Calculated properties

At the r2SCAN+U level, GeV3O9 [Cc] shows a density of 3.24 g/cm³ and an energy above competing phases of 56 meV/atom. According to r2SCAN, Mg2Pd6P [Immm] has a density of 8.30 g/cm³, an energy above competing phases of 23 meV/atom, a cohesive energy of 4.10 eV/atom and a states at Fermi level of 0.44 per eV per atom. At the r2SCAN+rVV10 level, I-Cu2WSe4 shows a density of 6.33 g/cm³, an energy above competing phases of 6 meV/atom and a cohesive energy of 4.29 eV/atom. At the r2SCAN+U level, CaLaFeSnO6 [Pc] shows a density of 6.01 g/cm³ and an energy above competing phases of 30 meV/atom. At the r2SCAN level, CsNbWO6 [Ima2] shows a density of 5.91 g/cm³, an energy above competing phases of -31 meV/atom and a cohesive energy of 6.20 eV/atom. At the r2SCAN level, HoPt4 [Cmmm] shows a density of 18.84 g/cm³, an energy above competing phases of 10 meV/atom and a states at Fermi level of 0.65 per eV per atom. According to PBEsol, YZr [Pbcm] has a density of 5.59 g/cm³, an energy above competing phases of 45 meV/atom and a states at Fermi level of 1.16 per eV per atom. At the r2SCAN level, Ti2NiBe3 [R-3m] shows a density of 4.43 g/cm³, an energy above competing phases of 14 meV/atom, a cohesive energy of 4.54 eV/atom and a states at Fermi level of 0.82 per eV per atom. At the r2SCAN level, KAgZrTe3 [P21/m] shows a density of 5.43 g/cm³, an energy above competing phases of -44 meV/atom and a cohesive energy of 3.67 eV/atom. According to r2SCAN, monoclinic UFeGe [P21/m] has a density of 11.28 g/cm³, an energy above competing phases of -38 meV/atom, a cohesive energy of 4.98 eV/atom and a states at Fermi level of 0.57 per eV per atom. At the r2SCAN+rVV10 level, LuWN2 [Pnma] shows a density of 14.13 g/cm³, an energy above competing phases of -29 meV/atom, a cohesive energy of 7.02 eV/atom and a states at Fermi level of 0.06 per eV per atom. At the r2SCAN level, Hf5ZnSb3 [P63/mcm] shows a density of 12.05 g/cm³, an energy above competing phases of -25 meV/atom, a cohesive energy of 5.11 eV/atom and a states at Fermi level of 0.41 per eV per atom. According to r2SCAN, Sr4In2O7 [P21/c] has a density of 5.46 g/cm³, an energy above competing phases of 97 meV/atom and a cohesive energy of 4.93 eV/atom. According to r2SCAN, Cu8SiS6 [Pmn21] has a density of 5.24 g/cm³, an energy above competing phases of 48 meV/atom and a cohesive energy of 3.90 eV/atom. When it is measured, the density is 5.2 g/cm³ (theoretical density from X-ray cell). At the r2SCAN level, Rb3PdO2 [Pnnm] shows a density of 4.32 g/cm³, an energy above competing phases of 25 meV/atom and a cohesive energy of 2.97 eV/atom. At the r2SCAN level, Mo [Im-3m] shows a density of 10.18 g/cm³, an energy above competing phases of -2 meV/atom, a cohesive energy of 5.62 eV/atom and a states at Fermi level of 0.55 per eV per atom. Measurements on it find a density of 10.28 g/cm³ and a cohesive energy of 6.81 eV per atom (0 K). According to r2SCAN, GeVO4 [I41/amd] has a density of 5.05 g/cm³, an energy above competing phases of 303 meV/atom and a cohesive energy of 5.24 eV/atom. According to r2SCAN+rVV10, CsMo3S3 [P63/m] has a density of 5.25 g/cm³, an energy above competing phases of -64 meV/atom and a cohesive energy of 4.97 eV/atom. According to r2SCAN, Mn24Fe5 [Fmm2] has a density of 6.69 g/cm³, an energy above competing phases of 120 meV/atom, a cohesive energy of 3.36 eV/atom and a states at Fermi level of 0.82 per eV per atom. At the r2SCAN+U level, Cu2Al6O5(BO3)4 [Cm] shows a density of 3.16 g/cm³ and an energy above competing phases of 8 meV/atom. At the r2SCAN level, Hf2PtCu [Fm-3m] shows a density of 14.57 g/cm³, an energy above competing phases of 120 meV/atom, a cohesive energy of 6.15 eV/atom and a states at Fermi level of 0.94 per eV per atom. According to r2SCAN, Mg2SnO4 [P-3m1] has a density of 4.57 g/cm³, an energy above competing phases of 229 meV/atom and a cohesive energy of 4.86 eV/atom. In the lab, Mg2SnO4 (Fd-3m) shows a density of 4.74 g/cm³. According to r2SCAN, PbDy2Te4 [P2/m] has a density of 6.89 g/cm³ and an energy above competing phases of 30 meV/atom. At the r2SCAN+rVV10 level, CuCd2GaTe4 [I-42m] shows a density of 5.88 g/cm³, an energy above competing phases of 24 meV/atom and a cohesive energy of 2.86 eV/atom. At the r2SCAN level, BeB2C2 [Pmmn] shows a density of 2.33 g/cm³, an energy above competing phases of 12 meV/atom and a cohesive energy of 6.43 eV/atom. According to r2SCAN, Cs2RuO4 [Pnma] has a density of 4.51 g/cm³, an energy above competing phases of -60 meV/atom and a cohesive energy of 4.22 eV/atom. According to r2SCAN, Sr2GaGeN [P21/m] has a density of 4.71 g/cm³, an energy above competing phases of -57 meV/atom and a cohesive energy of 3.83 eV/atom. According to r2SCAN+rVV10, HgIn4As4Se [R3m] has a density of 6.09 g/cm³, an energy above competing phases of 10 meV/atom and a cohesive energy of 2.97 eV/atom. At the r2SCAN level, La4IrO7 [C2/m] shows a density of 7.67 g/cm³, an energy above competing phases of 60 meV/atom, a cohesive energy of 6.70 eV/atom and a states at Fermi level of 0.16 per eV per atom. At the optB88-vdW level, η-Fe2C shows a density of 7.28 g/cm³, an energy above competing phases of 24 meV/atom and a states at Fermi level of 0.82 per eV per atom. In experiments on Fe2C (phase not stated), the density is 7.16 g/cm³ (X-ray density). At the r2SCAN level, Cu2ZnSiS4 [Pmn21] shows a density of 4.04 g/cm³, an energy above competing phases of -15 meV/atom and a cohesive energy of 3.90 eV/atom. When it is measured, the density is 3.968 g/cm³ (wurtz-stannite, 300 K, X-ray). At the r2SCAN level, HfTi2O6 [P42/mnm] shows a density of 6.16 g/cm³, an energy above competing phases of 43 meV/atom and a cohesive energy of 7.09 eV/atom.